First-principles data

Crystal & Symmetry & System & Method & Remark & Result \\
\hline
Ni6SiGa & P4/mmm & - & r²SCAN & doubtful: the average over energy may be far from the value at the Fermi level itself, and can even change the other way & near-Fermi-level density of states (DOS, window half-width ≈ 0.2 eV) 0.570 states/eV per atom \\
Ti$_2$WC$_2$ & R3m & - & HSE & - & near-Fermi-level density of states (DOS, window half-width ≈ 0.2 eV) 0.181 states/eV per atom \\
TcPd$_2$PtO$_6$ & Cmmm & - & DFT-LDA & - & near-Fermi-level density of states (DOS, window half-width ≈ 0.2 eV) 0.627 states/eV per atom \\
Mg$_3$GeN & Pm-3m & - & DFT-LDA & - & near-Fermi-level density of states (DOS, window half-width ≈ 0.2 eV) 0.551 states/eV per atom \\
Zn$_4$OTe$_3$ & P-43m & +3% biaxial strain parallel to (001), zero out-of-plane strain & AM05 & - & near-Fermi-level density of states (DOS, window half-width ≈ 0.2 eV) 0.230 states/eV per atom; strain energy per atom 14.98 meV per atom; mean biaxial stress (tension positive) 3.325 GPa \\
A15 Mo$_3$Sn & Pm-3n & biaxial ε$_∥$ = -1.6%, (110) plane & HISS & - & near-Fermi-level density of states (DOS, window half-width ≈ 0.2 eV) 0.454 states/eV per atom; strain energy per atom 11.91 meV per atom; mean biaxial stress (tension positive) -7.492 GPa \\
TaRuNiCu & Pmmm & biaxial ε$_∥$ = -2.4%, (001) plane & MS0 & - & near-Fermi-level density of states (DOS, window half-width ≈ 0.2 eV) 0.183 states/eV per atom; average Fermi velocity 4.324 10⁵ m/s; strain energy per atom 23.59 meV per atom; mean biaxial stress (tension positive) -12.51 GPa \\
Cu$_2$HgGeSe$_2$Te$_2$ & Fmm2 & - & TM & - & near-Fermi-level density of states (DOS, window half-width ≈ 0.2 eV) 0.084 states/eV per atom \\
La$_2$AlSi$_2$ & Immm & - & HISS & - & near-Fermi-level density of states (DOS, window half-width ≈ 0.2 eV) 0.467 states/eV per atom; Hill shear modulus 56.87 GPa; Hill-averaged Young's modulus 137.3 GPa; Poisson's ratio (Hill) 0.207; longitudinal sound velocity v$_l$ (polycrystalline) 5.476 km/s; isotropic aggregate V$_S$ 3.329 km/s \\
W$_2$IrRh & Cmmm & - & HISS & - & near-Fermi-level density of states (DOS, window half-width ≈ 0.2 eV) 0.348 states/eV per atom \\
HfTi3 & Cmcm & - & HSE12s & - & near-Fermi-level density of states (DOS, window half-width ≈ 0.2 eV) 0.614 states/eV per atom \\
HfNb$_2$TaC$_4$ & Pmmm & - & DFT-LDA & - & near-Fermi-level density of states (DOS, window half-width ≈ 0.2 eV) 0.355 states/eV per atom \\
Nb$_4$C$_2$SnS & P-6m2 & - & r²SCAN & - & near-Fermi-level density of states (DOS, window half-width ≈ 0.2 eV) 0.418 states/eV per atom \\
YAu$_5$ & P-62m & - & OFR2 & doubtful: the average over energy may be far from the value at the Fermi level itself, and can even change the other way & near-Fermi-level density of states (DOS, window half-width ≈ 0.2 eV) 0.443 states/eV per atom \\
LaZnInGa$_2$ & Imm2 & with the lattice vectors of LaAuInGa$_2$ & BLYP & - & near-Fermi-level density of states (DOS, window half-width ≈ 0.2 eV) 0.408 states/eV per atom \\
BiIn$_3$S$_2$Te$_4$ & R3m & with the lattice vectors of BiSc$_3$S$_2$Te$_4$ & rVV10 & - & near-Fermi-level density of states (DOS, window half-width ≈ 0.2 eV) 0.263 states/eV per atom \\